Simulation summary

According to r²SCAN+rVV10, a slab of hexagonal wurtzite GaN(0001) in contact on both sides with the Ti-terminated surface of short-circuited TiB2(0001) electrodes (8 cation planes thick, AlB2-type TiB2 strained to fit the film, abrupt single-domain model, at the interface that the polarization points toward) (remark: not checked against measurements; the electrode is strained by up to 5.2%; the film reconstructed here) has an areal density of contacts from the film's N to the electrode's Ti of 34.2 per nm², a shortest length of contacts from the film's N to the electrode's Ti of 2.30 Å, a mean length of contacts from the film's N to the electrode's Ti of 2.31 Å, an areal density of contacts from the film's Ga to the electrode's Ti of 34.2 per nm², a shortest length of contacts from the film's Ga to the electrode's Ti of 3.00 Å and a mean length of contacts from the film's Ga to the electrode's Ti of 3.01 Å.